Task: estimate the WC result for Li4OI2 (space group I4/mmm) (remark: doubtful).
Answer: hole mass (harmonic mean over directions) 1.586 m_e

Q: What does SevenNet-0 (machine-learned potential) give for SrRh2B2N (space group I4/mmm)?
A: The elastic constant C44 is 45.09 GPa, the Poisson's ratio (Hill average) is 0.406, the longitudinal speed of sound in a polycrystal is 5.875 km/s, the transverse speed of sound in a polycrystal is 2.335 km/s and the elastic Debye temperature is 334.7 K.